SG4 predicts that BiLa8N2P4Sb [Amm2, orthorhombic] (remark: doubtful: it includes the strain energy of another functional's geometry) has an energy of mixing from La4NP2Bi and La4NP2Sb in the Cmcm structure of 0.372 meV/atom.